Computed values

[DFT-r2SCAN] Au4Sc4Ba (P4/nmm): net magnetic moment μ = 0.05 Bohr magnetons per atom
[DFT-r2SCAN] C15 Os2La (Fd-3m): net magnetic moment μ = 0.00 Bohr magnetons per atom
[DFT-r2SCAN] CaCN2 (R-3m): net magnetic moment μ = 0.00 Bohr magnetons per atom
[DFT-r2SCAN] TbNi2P2 (I4/mmm) (remark: 4f moments left out): net magnetic moment μ = 0.00 Bohr magnetons per atom